compound & space group & case & functional & density of states N(E) averaged over approximately EF ± 0.4 eV [states/eV per atom] \\
\hline
Sc6Te5BrS6 & P-1 & far pair & hybrid DFT (HSE06) & 0.206 \\